First-principles data

According to transition-state theory on rev-vdW-DF2//r²SCAN+rVV10, the reaction HfCl4 → HfCl3* + Cl* at a full inhibitor layer of (dimethylamino)trimethylsilane (bound by SiMe3(NMe2) → SiC5H14N* + H*; 2.7 per nm²) on clean (111) face of CoSi2 exposing a Si-Co-Si triple layer (1.10 nm² cell, gas at 10 Pa) (remark: not checked against measurements; a surface atom is drawn up, over an unknown barrier; from a constrained structure, not a true saddle; the top may be a constrained point on the way into the layer; with estimated vibrations) has an Arrhenius activation energy referenced to the adsorbed state at 250 °C of 1.78 eV, a log10[k(250 °C)/s⁻¹] for the adsorbed precursor state reacting of -5.1, a log10(k_rev/s⁻¹) at 250 °C of 2.3 and a log10 of the forward rate per site in s⁻¹ at 250 °C, ignoring the reverse reaction of -15.4.
According to transition-state theory on rev-vdW-DF2//r²SCAN+rVV10, the reaction Ru(C5H5)* + H2 → RuH(C5H5)* + H* (with that H on an atom that held the fragment) on β-Si3N4(0001) with 6.0 OH and 6.0 NH per nm², carrying the product of O-H* + RuCp2 → O-Ru(C5H5)* + CpH (1.50 nm² cell, gas at 10 Pa) (remark: not checked against measurements; a higher saddle may lie on the way; an unconfirmed saddle; from a constrained structure, not a true saddle; the slab has a lower form) has an Arrhenius activation energy referenced to the adsorbed state at 250 °C of 0.99 eV, a log10[k(250 °C)/s⁻¹] for the adsorbed precursor state reacting of 3.1, a log10(k_rev/s⁻¹) at 250 °C of 8.9 and a log10 of the forward rate per site in s⁻¹ at 250 °C, ignoring the reverse reaction of -3.1.
According to transition-state theory on optB88-vdW//r²SCAN+rVV10, the reaction O-H* + SiH3Cl → O-SiH3* + HCl on a-HfO2 with a surface OH coverage of 6.7 per nm² (1.19 nm² cell, gas at 10 Pa) (remark: r2SCAN+rVV10 missed its lab check on sticking probabilities; a lower path may exist; one patch of a glass that a learned potential made; other bonds change too) has an Arrhenius activation energy referenced to the adsorbed state at 250 °C of 0.86 eV, a log10[k(250 °C)/s⁻¹] for the adsorbed precursor state reacting of 4.9, a log10(k_rev/s⁻¹) at 250 °C of 3.8 and a log10 γ (γ = reaction probability per collision) at 250 °C of -7.6.
According to transition-state theory on ωB97M-V//r²SCAN+rVV10, the reaction C4H7O2* + H2O → nPrCOOH + OH* at a full inhibitor layer of butanoic acid (bound by nPrCOOH + OH* → C4H7O2* + H2O; 3.4 per nm²) on a-SiO2 with a surface OH coverage of 4.1 per nm² (1.45 nm² cell, gas at 10 Pa) (remark: r2SCAN+rVV10 missed its lab check on layers' densities and losses; a higher saddle may lie on the way; one patch of a glass that a learned potential made; the slab has a lower form) has an Arrhenius activation energy referenced to the adsorbed state at 250 °C of 0.94 eV, a log10[k(250 °C)/s⁻¹] for the adsorbed precursor state reacting of 3.0, a log10(k_rev/s⁻¹) at 250 °C of 2.2 and a log10 γ (γ = reaction probability per collision) at 250 °C of -9.2.
According to transition-state theory on optB88-vdW//r²SCAN+rVV10, the reaction HfCl4 → HfCl3* + Cl* at a full inhibitor layer of phenol (bound by phenol → C6H5O* + ½ H2; 2.7 per nm²), less one molecule per cell, on bare W(110) (1.48 nm² cell, gas at 10 Pa) (remark: not checked against measurements; with estimated vibrations) has an Arrhenius activation energy referenced to the adsorbed state at 250 °C of 0.80 eV, a log10[k(250 °C)/s⁻¹] for the adsorbed precursor state reacting of 5.4, a log10(k_rev/s⁻¹) at 250 °C of 10.8 and a log10 of the forward rate per site in s⁻¹ at 250 °C, ignoring the reverse reaction of 4.1.
According to transition-state theory on r²SCAN+rVV10, the reaction Mo(CO)6 → MoC5O5* + CO* on bare NiSi(010) surface, indexed in Pnma with b as the shortest axis (1.13 nm² cell, gas at 10 Pa) (remark: this method missed its lab check on sticking probabilities; the slab has a lower form) has an Arrhenius activation energy referenced to the adsorbed state at 250 °C of 1.23 eV, a log10 of the attempt frequency for reaction from the adsorbed state in s⁻¹ at 250 °C of 14.9, a log10[k(250 °C)/s⁻¹] for the adsorbed precursor state reacting of 3.1, a log10(k_rev/s⁻¹) at 250 °C of -4.5 and a log10 of the forward rate per site in s⁻¹ at 250 °C, ignoring the reverse reaction of 1.7.
According to transition-state theory on optB88-vdW//r²SCAN+rVV10, the reaction [C2H3O2]* + Ru(chd)(CO)3 → [C2H3O2]Ru(chd)(CO)2* + CO (Ru(chd)(CO)3 = tricarbonyl(1,3-cyclohexadiene)ruthenium) at a full inhibitor layer of acetic acid (bound by AcOH → C2H3O2* + ½ H2; 6.7 per nm²) on bare Cu(111) surface (1.48 nm² cell, gas at 10 Pa) (remark: not checked against measurements; an unconfirmed saddle; with estimated vibrations) has an Arrhenius activation energy referenced to the adsorbed state at 250 °C of 1.95 eV, a log10[k(250 °C)/s⁻¹] for the adsorbed precursor state reacting of -4.8, a log10(k_rev/s⁻¹) at 250 °C of 7.1 and a log10 γ (γ = reaction probability per collision) at 250 °C of -19.0.
According to transition-state theory on rev-vdW-DF2//r²SCAN+rVV10, the reaction Ru(tmm)(CO)3 → C7H5O3Ru* + H* (by C-H scission, and then H2O leaves to the gas; Ru(tmm)(CO)3 = tricarbonyl(trimethylenemethane)ruthenium) at a full inhibitor layer of aniline (bound by aniline + OH* → C6H6N* + H2O; 3.6 per nm²), less one molecule per cell, on native cobalt oxide, modelled as wurtzite CoO(0001) with 5.7 bridging OH/nm² (1.40 nm² cell, gas at 10 Pa) (remark: not checked against measurements; an unconfirmed saddle; this method nearly closes the oxide's gap; with estimated vibrations) has an Arrhenius activation energy referenced to the adsorbed state at 250 °C of 1.06 eV, a log10[k(250 °C)/s⁻¹] for the adsorbed precursor state reacting of 1.7 and a log10 γ (γ = reaction probability per collision) at 250 °C of -11.6.
According to transition-state theory on r²SCAN+rVV10, the reaction C2H5S* + H2 → EtSH + H* at a full inhibitor layer of ethanethiol (bound by EtSH → C2H5S* + ½ H2; 5.0 per nm²) on TiN(100) (clean surface) (1.78 nm² cell, gas at 10 Pa) (remark: this method missed its lab check on layers' densities and losses; from a constrained structure, not a true saddle; with estimated vibrations) has an Arrhenius activation energy referenced to the adsorbed state at 250 °C of 0.85 eV, a log10 of the attempt frequency for reaction from the adsorbed state in s⁻¹ at 250 °C of 14.0, a log10[k(250 °C)/s⁻¹] for the adsorbed precursor state reacting of 5.8 and a log10 γ (γ = reaction probability per collision) at 250 °C of -13.3.
According to transition-state theory on rev-vdW-DF2//r²SCAN+rVV10, the reaction O-H* + RuCp2 → O-Ru(C5H5)* + CpH (RuCp2 = bis(cyclopentadienyl)ruthenium) on disordered RuO2 layer on Ru(0001), with 3.8 OH per nm² (a model of ruthenium's native oxide) (1.57 nm² cell, gas at 10 Pa) (remark: this method missed its lab check on sticking probabilities; its electronic state is in doubt; one patch of a glass that a learned potential made) has an Arrhenius activation energy referenced to the adsorbed state at 250 °C of 1.40 eV, a log10[k(250 °C)/s⁻¹] for the adsorbed precursor state reacting of -0.4, a log10(k_rev/s⁻¹) at 250 °C of 5.6 and a log10 γ (γ = reaction probability per collision) at 250 °C of -9.6.
According to transition-state theory on HSE06-D3(BJ)//r²SCAN+rVV10, the reaction MoF5* + H2 → MoHF4* + HF on amorphous MoO3 with 4.1 OH/nm² (native-oxide model for Mo) after O-H* + MoF6 → O-MoF5* + HF (1.46 nm² cell, gas at 10 Pa) (remark: not checked against measurements; from a constrained structure, not a true saddle; one patch of a glass that a learned potential made; the precursor's own reaction is doubtful; with estimated vibrations) has an Arrhenius activation energy referenced to the adsorbed state at 250 °C of 1.53 eV, a log10[k(250 °C)/s⁻¹] for the adsorbed precursor state reacting of -3.3 and a log10 γ (γ = reaction probability per collision) at 250 °C of -15.9.
According to transition-state theory on r²SCAN+rVV10, the reaction Co(CO)3(NO) → Co(CO)2(NO)* + CO* at a full inhibitor layer of (dimethylamino)trimethylsilane (bound by SiMe3(NMe2) → SiC5H14N* + ½ H2; 1.9 per nm²) on bare Ru(0001) surface (1.57 nm² cell, gas at 10 Pa) (remark: not checked against measurements; from a constrained structure, not a true saddle; the inhibitors move aside, over an unknown barrier; the top may be a constrained point on the way into the layer; with estimated vibrations) has an Arrhenius activation energy referenced to the adsorbed state at 250 °C of 0.43 eV, a log10 of the attempt frequency for reaction from the adsorbed state in s⁻¹ at 250 °C of 10.6, a log10[k(250 °C)/s⁻¹] for the adsorbed precursor state reacting of 6.5, a log10(k_rev/s⁻¹) at 250 °C of -23.1 and a log10 γ (γ = reaction probability per collision) at 250 °C of -7.4.
According to transition-state theory on rev-vdW-DF2//r²SCAN+rVV10, the reaction Ge-H* + AsH3 → Ge-AsH2* + H2 on dimerized Ge(100)-(2×1) surface saturated with one H atom per dimer atom (1.28 nm² cell, gas at 10 Pa) (remark: this method missed its lab check on sticking probabilities; a lower path may exist) has an Arrhenius activation energy referenced to the adsorbed state at 250 °C of 1.55 eV, a log10[k(250 °C)/s⁻¹] for the adsorbed precursor state reacting of -2.7, a log10(k_rev/s⁻¹) at 250 °C of -8.0 and a log10 γ (γ = reaction probability per collision) at 250 °C of -16.4.
At the transition-state theory on rev-vdW-DF2//r²SCAN+rVV10 level, the reaction [C2H5S]* + Mo(CO)6 → [C2H5S]Mo(CO)5* + CO at a full inhibitor layer of diethyl sulfide (bound by Et2S → C2H5S* + C2H5*; 2.6 per nm²) on bare Mo(110) surface (1.54 nm² cell, gas at 10 Pa) (remark: not checked against measurements; from a constrained structure, not a true saddle; with estimated vibrations) shows an Arrhenius activation energy referenced to the adsorbed state at 250 °C of 0.98 eV, a log10[k(250 °C)/s⁻¹] for the adsorbed precursor state reacting of -0.5, a log10(k_rev/s⁻¹) at 250 °C of 9.6 and a log10 γ (γ = reaction probability per collision) at 250 °C of -13.3.
According to transition-state theory on optB88-vdW//r²SCAN+rVV10, the reaction MoO2Cl2 → MoO2Cl* + Cl* at a full inhibitor layer of acetic acid (bound by AcOH → C2H3O2* + ½ H2; 7.2 per nm²) on bare Pt(111) surface (1.67 nm² cell, gas at 10 Pa) (remark: not checked against measurements; an inhibitor lifts off the surface, over an unknown barrier; from a constrained structure, not a true saddle; includes a rearrangement of the surface; the inhibitors move aside, over an unknown barrier; the top may be a constrained point on the way into the layer; with estimated vibrations) has an Arrhenius activation energy referenced to the adsorbed state at 400 °C of 1.32 eV, a log10[k(400 °C)/s⁻¹] for the adsorbed precursor state reacting of 2.7, a log10(k_rev/s⁻¹) at 400 °C of 3.0 and a log10 of the forward rate per site in s⁻¹ at 400 °C, ignoring the reverse reaction of -5.9.
At the transition-state theory on HSE06-D3(BJ)//r²SCAN+rVV10 level, the reaction Ru(cymene)(chd·H)* + H2 → RuH(cymene)* + chd·H2 on hydroxylated monoclinic ZrO2(-111), with 4.5 bridging OH per nm², carrying the product of O-H* + Ru(cymene)(chd) → O-Ru(cymene)(chd·H)* (1.33 nm² cell, gas at 10 Pa) (remark: not checked against measurements; a lower path may exist) shows an Arrhenius activation energy referenced to the adsorbed state at 250 °C of 0.81 eV, a log10[k(250 °C)/s⁻¹] for the adsorbed precursor state reacting of 4.8, a log10(k_rev/s⁻¹) at 250 °C of 10.2 and a log10 γ (γ = reaction probability per collision) at 250 °C of -10.7.